formula & space group & theory & energy at which optical absorption first reaches 10 per micrometre [eV] & reflectance at 589 nm [%] & optical constant n at 589 nm & 589 nm extinction coefficient & optical constant n at 193 nm & 193 nm extinction coefficient \\
\hline
Cd$_2$CuInS$_4$ & Fmm2, orthorhombic & DFT (r2SCAN) & 2.240 & 23.51 & 2.831 & 0.356 & 2.390 & 1.673 \\
stannite CdCu$_2$GeSe$_4$ & I$\bar{4}$2m, tetragonal & mBJ & 1.462 & 23.91 & 2.631 & 0.804 & 2.180 & 1.699 \\
Al$_4$AsCdSb$_3$Se & Pm, monoclinic & hybrid DFT (HSE06) & 2.745 & 31.50 & 3.553 & 0.123 & 1.271 & 2.596 \\
CaAg2GeS4 & I222 & hybrid DFT (HSE06) & 3.670 & 17.97 & 2.472 & 0.006 & 2.492 & 1.406 \\